According to r2SCAN+U, Ni₃O₄ (Cmmm) has an average volume per atom of 9.9 Å³ per atom.

According to r2SCAN+rVV10, KNaCdTe₂ (P3m1) has an incompressibility of 23 GPa.

At the band alignment (HSE06, as a correction to r2SCAN) level, a (001)-oriented double perovskite Ca₂GaTaO₆ surface (against: GaN) (remark: from the mean of two faces 2.0 eV apart; about 1.8 eV less on a face of like energy) shows a ΔE_c relative to GaN (HSE06) of 2.62 eV.

According to r²SCAN, CsTi₂₄O₆N₂₁ (P3̄1m) has a magnetization M of 0.00 μB/atom.